First-principles data

| Formula | System | Functional | Remark | ⁶⁹Ga isotropic hyperfine coupling constant [MHz] | ⁶⁹Ga principal HFCC (smallest in magnitude) [MHz] | Intermediate-magnitude principal value of the ⁶⁹Ga hyperfine tensor [MHz] | ⁶⁹Ga hyperfine tensor eigenvalue of greatest magnitude [MHz] |
|---|---|---|---|---|---|---|---|
| amorphous In-Ga-Zn oxide (In:Ga:Zn = 1:2:1) | Ga atom (neighbours O at 1.79, 1.81 and 1.86 Å; nearest metal Ga at 2.78 Å; 1.91 Å from the defect) at an O vacancy (charge +1; the missing O was bonded to 2 Ga and 1 Zn; nearest metals Ga at 1.9 Å, Zn at 1.9 Å, Ga at 1.9 Å, Ga at 3.1 Å and Ga at 3.3 Å) | r²SCAN | not checked against measurements; a learned potential made the glass; the structure isn't a minimum in HSE06; this method's Ga and In couplings were 30 to 70% too small in two measured radicals; the isotropic part lacks core polarization; this form is never the stable one in HSE06 | 502 | 468 | 471 | 568 |
| amorphous Ga2O3 | Ga atom (neighbours O at 1.84, 1.85, 1.89 and 1.99 Å; nearest metal Ga at 2.69 Å; 2.05 Å from the defect) at an O vacancy holding one H (charge 0; as H on metal; the missing O was bonded to 3 Ga; nearest metals Ga at 1.8 Å, Ga at 2.0 Å, Ga at 2.1 Å, Ga at 3.2 Å and Ga at 3.4 Å) | r²SCAN | not checked against measurements; a learned potential made the glass; this method's Ga and In couplings were 30 to 70% too small in two measured radicals; the isotropic part lacks core polarization; this form is never the stable one in HSE06 | 508 | 478 | 486 | 561 |
| non-crystalline In-Ga oxide of metal composition In:Ga = 1:5 | Ga atom (neighbours O at 1.88, 1.90, 1.98, 1.98 and 2.01 Å; nearest metal Ga at 2.88 Å; 4.74 Å from the defect) at an O vacancy holding one H (charge 0; as H on metal; the missing O was bonded to 3 Ga; nearest metals Ga at 1.9 Å, Ga at 1.9 Å, Ga at 2.0 Å, Ga at 3.1 Å and Ga at 3.6 Å) | LAK on r2SCAN geometries | not checked against measurements; a learned potential made the glass; the isotropic part lacks core polarization; this form is never the stable one in HSE06 | 44.2 | 43.0 | 43.0 | 46.6 |
| amorphous InGaZnO4 cooled from the melt at 3 K/ps | Ga atom (neighbours O at 1.79, 1.88 and 1.89 Å; nearest metal Zn at 2.99 Å; 1.79 Å from the defect) with the most spin in its sphere at an O vacancy (charge +1; the missing O was bonded to 2 Ga and 2 Zn; nearest metals Ga at 1.8 Å, Zn at 2.0 Å, Zn at 2.3 Å, Ga at 2.4 Å and Ga at 3.6 Å) | HSE06 on r2SCAN geometries | not checked against measurements; a learned potential made the glass; this method's Ga and In couplings were 30 to 70% too small in two measured radicals; the isotropic part lacks core polarization; this form is never the stable one in HSE06 | 1351 | 1286 | 1289 | 1477 |
| amorphous Ga-Zn oxide (Ga:Zn = 2:1) | Ga atom (neighbours O at 1.82, 1.84 and 1.88 Å; nearest metal Ga at 2.74 Å; 1.58 Å from the defect) with the most spin in its sphere at an O vacancy (charge +1; the missing O was bonded to 3 Ga; nearest metals Ga at 1.6 Å, Ga at 1.9 Å, Ga at 2.1 Å, Zn at 3.2 Å and Ga at 3.2 Å) | HSE06 on r2SCAN geometries | not checked against measurements; a learned potential made the glass; this method's Ga and In couplings were 30 to 70% too small in two measured radicals; the isotropic part lacks core polarization; this form is never the stable one in HSE06 | 1358 | 1299 | 1303 | 1472 |
| amorphous indium gallium zinc oxide with an atomic ratio of In:Ga:Zn = 2:3:1 | Ga atom (neighbours O at 1.83, 1.83, 1.88 and 1.89 Å; nearest metal Zn at 2.79 Å; 4.19 Å from the defect) at an O vacancy (charge +1; the missing O was bonded to 2 In and 1 Ga; nearest metals Ga at 1.6 Å, In at 2.5 Å, In at 2.6 Å, Zn at 2.9 Å and Ga at 2.9 Å) | LAK on r2SCAN geometries | not checked against measurements; a learned potential made the glass; the isotropic part lacks core polarization; this form is never the stable one in HSE06 | 116 | 111 | 112 | 125 |
| non-crystalline Ga-Zn oxide of metal composition Ga:Zn = 5:1 | Ga atom (neighbours O at 1.86, 1.91, 1.93, 1.99 and 2.18 Å; nearest metal Ga at 3.01 Å; 4.44 Å from the defect) at an O vacancy (charge +1; the missing O was bonded to 3 Ga; nearest metals Ga at 1.7 Å, Ga at 1.9 Å, Ga at 2.1 Å, Ga at 2.8 Å and Zn at 3.1 Å) | r²SCAN | not checked against measurements; a learned potential made the glass; this method's Ga and In couplings were 30 to 70% too small in two measured radicals; the isotropic part lacks core polarization; this form is never the stable one in HSE06 | 83.6 | 81.3 | 81.6 | 88.0 |
| amorphous indium gallium zinc oxide with an atomic ratio of In:Ga:Zn = 1:3:2 | Ga atom (neighbours O at 1.82, 1.84 and 1.86 Å; nearest metal Ga at 3.04 Å; 1.7 Å from the defect) at an O vacancy (charge +1; the missing O was bonded to 3 Ga; nearest metals Ga at 1.7 Å, Ga at 1.8 Å, Ga at 1.9 Å, Zn at 3.5 Å and Zn at 3.5 Å) | HSE06 on r2SCAN geometries | not checked against measurements; a learned potential made the glass; this method's Ga and In couplings were 30 to 70% too small in two measured radicals; the isotropic part lacks core polarization; this form is never the stable one in HSE06 | 566 | 528 | 531 | 638 |